DFT results

According to r²SCAN, an As dangling bond (backed by two Ga and one In) with Se in place of the As near the interface of Al2O3 on In0.5Ga0.5As(110) (0.6 Å into the In0.5Ga0.5As from interface 1, the upper (110) face of In0.5Ga0.5As against Al2O3) (remark: one site in one model; one charge is only metastable; the same calculation in HSE06 missed its lab check) has a thermodynamic charge transition level ε(+1/0) referenced to the In₀.₅Ga₀.₅As valence band maximum of -0.31 eV.